Calculated properties

According to MACE-MPA-0 (machine-learned potential), coesite (SiO2) (space group C2/c, no. 15) has an energy of formation of -2.9 eV/atom. Experiment gives it a formation enthalpy of -907.6 kJ/mol (coesite, 298 K, assessed for consistency with phase equilibria).
At the hybrid DFT (HSE06) level, ordered SrMg0.25Zn0.75 (space group I4/mmm, no. 139) (remark: doubtful: it includes the strain energy of another functional's geometry) shows an energy of formation of -0.1 eV/atom.